{"formula": "aqueous half-reaction [Ti(H2O)7]⁴⁺ + e⁻ ⇌ [Ti(H2O)6]³⁺ + H2O", "xc": "PBE0-D3(BJ)/SMD//B3LYP-D4 with 12 explicit outer waters", "remark": "the method's mean absolute error on like measurements is 0.19 V", "standard potential E° vs. SHE [V]": 1.33}
{"formula": "aqueous half-reaction [VO2F2]⁻ + H2O + H⁺ + e⁻ ⇌ [VOF2(OH)(H2O)]⁻", "xc": "r²SCAN-D4/SMD//B3LYP-D4 with 12 explicit outer waters", "remark": "the method's mean absolute error on like measurements is 0.30 V", "standard potential E° vs. SHE [V]": 0.51}
{"formula": "aqueous half-reaction [CeF6]²⁻ + e⁻ ⇌ [CeF6]³⁻", "xc": "ωB97M-V/SMD//B3LYP-D4 with 12 explicit outer waters", "remark": "the method's mean absolute error on like measurements is 0.19 V", "standard potential E° vs. SHE [V]": 0.73}
{"formula": "aqueous half-reaction [SnF3(OH)(H2O)2] + 2 e⁻ ⇌ [SnF3(OH)]²⁻ + 2 H2O", "xc": "LC-ωPBE-D3(BJ)/SMD//B3LYP-D4 with no outer waters and a literature proton hydration energy", "remark": "the same calculation in ωB97M-V/SMD missed its lab check; the method's mean absolute error on like measurements is 0.44 V", "standard potential E° vs. SHE [V]": -0.44}
{"formula": "the aqueous half-reaction [MoO(OH)2(H2O)3]⁺ + e⁻ ⇌ [Mo(OH)4(H2O)2]", "xc": "r²SCAN-D4/SMD//B3LYP-D4 with 12 explicit outer waters", "remark": "the method's mean absolute error on like measurements is 0.30 V", "standard potential E° vs. SHE [V]": -0.60}
{"formula": "aqueous half-reaction [Cu(C2H7NO)(H2O)4]²⁺ + e⁻ ⇌ [Cu(C2H7NO)(H2O)2]⁺ + 2 H2O", "case": "ligand, in any protonation state: ethanolamine", "xc": "ωB97M-V/C-PCM//B3LYP-D4 with no outer waters and a literature proton hydration energy", "remark": "the same calculation in ωB97M-V/SMD missed its lab check", "standard potential E° vs. SHE [V]": 0.62}
{"formula": "aqueous half-reaction [Cu(C4H4NO2)(H2O)4]⁺ + e⁻ ⇌ [Cu(C4H4NO2)(H2O)] + 3 H2O", "case": "ligand, in any protonation state: succinimidate", "xc": "ωB97M-V/SMD//B3LYP-D4 with 12 explicit outer waters", "remark": "the method's mean absolute error on like measurements is 0.19 V", "standard potential E° vs. SHE [V]": 0.30}
{"formula": "aqueous half-reaction [PtCl3(OH)(H2O)2] + 2 e⁻ ⇌ [PtCl3(OH)]²⁻ + 2 H2O", "xc": "LC-ωPBE-D3(BJ)/SMD//B3LYP-D4 with no outer waters and a literature proton hydration energy", "remark": "the same calculation in ωB97M-V/SMD missed its lab check; the method's mean absolute error on like measurements is 0.44 V", "standard potential E° vs. SHE [V]": 0.86}
{"formula": "aqueous half-reaction [Ce(HO2)3(H2O)4]⁺ + e⁻ ⇌ [Ce(HO2)3(H2O)3] + H2O", "case": "ligand, in any protonation state: peroxide", "xc": "ωB97M-V/SMD//B3LYP-D4 with no outer waters and a literature proton hydration energy", "remark": "this method missed its lab check; the method's mean absolute error on like measurements is 0.49 V", "standard potential E° vs. SHE [V]": 0.65}
{"formula": "the aqueous half-reaction [CoCl2(H2O)4]⁺ + e⁻ ⇌ [CoCl2(H2O)4]", "xc": "LC-ωPBE-D3(BJ)/SMD//B3LYP-D4 with no outer waters and a literature proton hydration energy", "remark": "the same calculation in ωB97M-V/SMD missed its lab check; the method's mean absolute error on like measurements is 0.44 V; a closed shell was kept, though an open one is lower", "standard potential E° vs. SHE [V]": 2.07}
{"formula": "aqueous half-reaction [WO3(OH)]⁻ + 2 H2O + e⁻ ⇌ [WO(OH)5]²⁻", "xc": "PBE0-D3(BJ)/SMD//B3LYP-D4 with no outer waters and a literature proton hydration energy", "remark": "the same calculation in ωB97M-V/SMD missed its lab check; the method's mean absolute error on like measurements is 0.38 V", "standard potential E° vs. SHE [V]": -1.97}
{"formula": "aqueous half-reaction [Ru(CH3N5)(OH)(H2O)4]²⁺ + e⁻ ⇌ [Ru(CH2N5)(H2O)5]⁺", "case": "ligand, in any protonation state: 5-aminotetrazolate", "xc": "r²SCAN-D4/SMD//B3LYP-D4 with no outer waters and a literature proton hydration energy", "remark": "the same calculation in ωB97M-V/SMD missed its lab check; the method's mean absolute error on like measurements is 0.26 V", "standard potential E° vs. SHE [V]": -0.01}